First-principles data

| Crystal | Space group | Case | Functional | Remark | Result |
|---|---|---|---|---|---|
| Ge$_{2}$N$_{2}$O | #36 | - | r²SCAN | without LO-TO splitting | highest-frequency Γ mode without LO–TO splitting 913 cm^-1 |
| Zn$_{5}$S$_{2}$SeTe$_{2}$ | #8 | biaxial ε$_{∥}$ = +2%, (001) plane | GGA-PBEsol | - | average volume per atom 23.5 Å^3/atom |